monoclinic Si₆GeC₃Sn₂ [Cm, no. 8] by rSCAN (remark: doubtful: it includes the strain energy of another functional's geometry) → energy of mixing ΔE_mix (reference states: Si₃Ge₂Sn and Si₃C₂Sn, both in space group Cm) -85.84 meV per atom